First-principles data

compound & space group & functional & result \\
\hline
potassium hexafluoroantimonate & Ia$\bar{3}$ & DFT-r2SCAN & average QTAIM charge of K 0.94 e; average QTAIM charge of Sb 3.41 e; average QTAIM charge of F -0.73 e \\
LaCo6Sn4 & P-6m2 & DFT-r2SCAN & average QTAIM charge of La 1.44 e; average QTAIM charge of Co -0.14 e; average QTAIM charge of Sn -0.16 e \\
Zn$_3$MnCr$_8$Te$_{16}$ & R3m & r2SCAN+rVV10 & average QTAIM charge of Zn 0.59 e; average QTAIM charge of Mn 0.94 e; average QTAIM charge of Cr 1.04 e; average QTAIM charge of Te -0.69 e \\
KTl$_4$F$_5$ & I4/m & DFT-r2SCAN & average QTAIM charge of K 0.87 e; average QTAIM charge of Tl 0.81 e; average QTAIM charge of F -0.82 e \\
Tl$_3$Pu$_2$SnTe$_6$ & C2/m & r2SCAN+rVV10 & average QTAIM charge of Tl 0.47 e; average QTAIM charge of Pu 1.58 e; average QTAIM charge of Sn 0.75 e; average QTAIM charge of Te -0.89 e \\
MgNbAu$_2$ & P4/mmm & DFT-r2SCAN & average QTAIM charge of Mg 1.59 e; average QTAIM charge of Nb 1.11 e; average QTAIM charge of Au -1.35 e \\
La$_2$PdPt & P2$_1$/m & DFT-r2SCAN & average QTAIM charge of La 1.45 e; average QTAIM charge of Pd -1.26 e; average QTAIM charge of Pt -1.64 e \\
Y$_8$Se$_3$S$_4$ & C2/m & DFT-r2SCAN & average QTAIM charge of Y 1.55 e; average QTAIM charge of Se -1.72 e; average QTAIM charge of S -1.81 e \\
ScPaS4 & C2/m, no. 12 & r2SCAN+rVV10 & average QTAIM charge of Sc 1.88 e; average QTAIM charge of Pa 2.34 e; average QTAIM charge of S -1.06 e \\
C$_{16}$Cl$_6$F$_4$ & P2$_1$/c & r2SCAN+rVV10 & average QTAIM charge of C 0.23 e; average QTAIM charge of Cl -0.16 e; average QTAIM charge of F -0.68 e \\
La$_2$AgAl$_3$ & Fmmm & DFT-r2SCAN & average QTAIM charge of La 1.39 e; average QTAIM charge of Ag -1.30 e; average QTAIM charge of Al -0.49 e \\
FeNi9In2 & P4/mmm & DFT-r2SCAN & average QTAIM charge of Fe 0.52 e; average QTAIM charge of Ni -0.18 e; average QTAIM charge of In 0.53 e \\